Computed values

BiSb$_{3}$Se$_{3}$Te$_{3}$ [Pm, #6] / LAK / calculated band gap E$_{g}$ 0.29 eV
KNa$_{4}$Ba [P$\bar{6}$m2, #187], substitutional Hf impurity at the Na site (HfNa) (site 1 of 3), 12.5% Hf doping / PBEsol / density of electronic states g(E) within roughly 0.4 eV on either side of the Fermi level 0.969 states/eV per atom